trigonal Ba<sub>2</sub>SrZr<sub>2</sub>TiO<sub>9</sub> [P-3m1]; SCAN; calculated E<sub>g</sub>: 3.08 eV
monoclinic Y<sub>2</sub>O<sub>3</sub>, +4.5% biaxial strain in the (010) plane; HSE; calculated E<sub>g</sub>: 5.36 eV; vs experiment: unstrained Y2O3 (cubic, Ia-3): band gap 5.6 eV
cubic Cs<sub>2</sub>SiH<sub>6</sub> [Fm-3m], -2% uniaxial strain along [001]; HSE; calculated E<sub>g</sub>: 3.41 eV
monoclinic C<sub>6</sub>H<sub>4</sub>ClNO [P2<sub>1</sub>], +2% biaxial strain in the (100) plane; mTASK; calculated E<sub>g</sub>: 1.48 eV
tetragonal Y<sub>5</sub>AgSe<sub>8</sub> [I-4]; SCAN0; calculated E<sub>g</sub>: 3.28 eV
tetragonal BaMgAg<sub>2</sub>Al [I-4m2], +1% uniaxial strain along [110]; MN15-L; calculated E<sub>g</sub>: 0.00 eV
tetragonal AgInAl<sub>2</sub>Te<sub>4</sub> [I-4]; r²SCAN (remark: doubtful: it relaxed to a cell whose proportions differ from the given one's by over 8%); calculated E<sub>g</sub>: 0.21 eV
Hg3Cd5S7Se [P3m1]; GGA-PBEsol (remark: doubtful: the gap is so narrow that the bands may be crossed or inverted); calculated E<sub>g</sub>: 0.06 eV
CoNiPtSi3 [Pmm2]; TPSS; calculated E<sub>g</sub>: 0.00 eV
rhombohedral COSe [R3m]; HSE06+D3; calculated E<sub>g</sub>: 5.30 eV
C11H7N [P21], +2.25% biaxial strain in the (001) plane; r2SCAN50; calculated E<sub>g</sub>: 5.74 eV
Ge10SSeTe8 [C2/m]; HSE; calculated E<sub>g</sub>: 0.23 eV
ZrFe2Ge [Fm-3m]; M06-SX; calculated E<sub>g</sub>: 2.35 eV
rhombohedral CdZn<sub>6</sub>Se<sub>7</sub> [R3m]; HSE; calculated E<sub>g</sub>: 1.91 eV
tetragonal LiReO<sub>4</sub> [I4<sub>1</sub>cd]; PBE0; calculated E<sub>g</sub>: 6.76 eV
Sn2SeTe, sheet; DFT-LDA; calculated E<sub>g</sub>: 0.83 eV